DFT-r2SCAN gives Ni at the (10-13)[1-210] symmetric tilt grain boundary of hcp Ru (substituting for Ru 2.3 Å from the boundary plane, one solute atom per 0.67 nm²) (remark: this method missed its lab check) an energy change on moving the solute from a substitutional site in bulk Ru to the segregation site of -0.08 eV. rev-vdW-DF2 gives Sn at the coincidence interface of Ru(0001) with two sheets of graphene (one solute atom per 0.82 nm², matched at 13:16 surface cells, rotated by 13.9°, graphene strained by -1% and -1%) (remark: not checked against measurements; an idealized interface, with no sites tried inside the graphene) a segregation energy at the most stable site, relative to a substitutional site in bulk Ru (negative = favorable segregation) of -1.59 eV. DFT-r2SCAN predicts that Pd segregant at the Ti-terminated Ru(0001)/TiN(111) coincidence interface (one solute atom per 1.01 nm², matched at 16:13 surface cells, rotated by 13.9°, TiN strained by 0.3% and 0.3%) (remark: not checked against measurements; an idealized interface, with no sites tried inside the TiN) has a segregation energy at the most stable site, relative to a substitutional site in bulk Ru (negative = favorable segregation) of -0.61 eV. DFT-r2SCAN gives Sn-segregated Ru(0001)/TaN(0001) coincidence interface, with TaN in the WC prototype and Ta-terminated (substituting for Ru 1.2 Å from the interface plane, one solute atom per 1.01 nm², matched at 16:13 surface cells, rotated by 13.9°, TaN strained by 2.2% and 2.2%) (remark: not checked against measurements; an idealized interface, with no sites tried inside the TaN) an energy change on moving the solute from a substitutional site in bulk Ru to the segregation site of -0.21 eV. DFT-r2SCAN predicts that interfacial Ta at coincident Ru(0001)/w-AlN(000-1) (N-terminated) (substituting on the most compressed Ru site, one solute atom per 0.76 nm², matched at 4:3 surface cells, rotated by 30°, AlN strained by 0.5% and 0.5%) (remark: not checked against measurements; an idealized interface, with no sites tried inside the AlN) has an energy change on moving the solute from a substitutional site in bulk Ru to the segregation site of -0.13 eV.